r2SCAN+rVV10 predicts that an isolated slab with 3 metal-atom layers built from bulk P42/nmc Hf0.5Zr0.5O2 in the (101) orientation (indices in the a, b, c = 3.6, 3.6, 5.2 Å setting, Hf/Zr alternating plane by plane, after adsorption of 4 H2O per side per 45 Å² cell) (remark: not checked against measurements; it may have no barrier to the lower form; only metastable) has an energy above the lowest structure found for this film of 30 meV per cation.